First-principles data

[r2SCAN] AgP2 [C2/m]: average Ag Bader charge = 0.24 e, average P Bader charge = -0.12 e
[r²SCAN+U+rVV10] CsMnInCl4 [P21/m]: average Cs Bader charge = 0.88 e, average Mn Bader charge = 1.38 e, average In Bader charge = 0.77 e, average Cl Bader charge = -0.76 e
[r2SCAN] melilite-type Sm₂Be₂GeO₇: average Sm Bader charge = 2.25 e, average Be Bader charge = 1.75 e, average Ge Bader charge = 2.48 e, average O Bader charge = -1.50 e
[r2SCAN] Ce3Pb3Sn4 [Cmmm]: average Ce Bader charge = 1.33 e, average Pb Bader charge = -0.40 e, average Sn Bader charge = -0.70 e
[r²SCAN+rVV10] triclinic CsSnSe₃ [P1̄]: average Cs Bader charge = 0.81 e, average Sn Bader charge = 1.32 e, average Se Bader charge = -0.71 e
[r2SCAN] monoclinic BaCaAgF₇ [P2₁/c]: average Ag Bader charge = 1.56 e, average Ba Bader charge = 1.76 e, average Ca Bader charge = 1.69 e, average F Bader charge = -0.72 e
[r2SCAN] trigonal BaPtAsO₆ [P312]: average Ba Bader charge = 1.71 e, average Pt Bader charge = 1.80 e, average As Bader charge = 2.82 e, average O Bader charge = -1.06 e
[r2SCAN] monoclinic SrAg₂TeO₆ [P2₁/c]: average Ag Bader charge = 0.96 e, average Sr Bader charge = 1.66 e, average Te Bader charge = 3.38 e, average O Bader charge = -1.16 e
[r2SCAN] monoclinic CaMgSn [P2₁/m]: average Ca Bader charge = 1.36 e, average Mg Bader charge = 1.42 e, average Sn Bader charge = -2.78 e
[r²SCAN+rVV10] Y6Bi2Sb3Te [C2/m]: average Y Bader charge = 1.72 e, average Bi Bader charge = -1.71 e, average Sb Bader charge = -1.82 e, average Te Bader charge = -1.46 e
[r2SCAN] BiSc(PO4)2 [P-3m1]: average Bi Bader charge = 2.14 e, average Sc Bader charge = 2.22 e, average P Bader charge = 3.89 e, average O Bader charge = -1.52 e
[r2SCAN] monoclinic GeP₄ [P2₁/c]: average Ge Bader charge = 0.63 e, average P Bader charge = -0.16 e